At the r²SCAN ΔSCF on r²SCAN+rVV10 geometries level, a surface Au atom (bonded to 2 H and 9 Au; 0.2 Å above the adsorbate-free surface's top heavy atom) beside the adsorbed product of the step H2 → H* + H* (H2 dissociates at a bond to H) on bare Au(111) (coverage 0.86 per nm²) (remark: the real surface's full reconstruction is left out; the product may have lower forms) shows a core-level Au 4f7/2 binding energy (from the Fermi level, calibrated to one measured line) of 83.98 eV, a core-level Au 4f7/2 binding-energy shift (relative to the substrate's own line) of 0.04 eV, an initial-state part of the Au 4f7/2 shift (relative to the substrate's own line) of 0.07 eV and a final-state (screening) part of the Au 4f7/2 shift (relative to the substrate's own line) of -0.03 eV.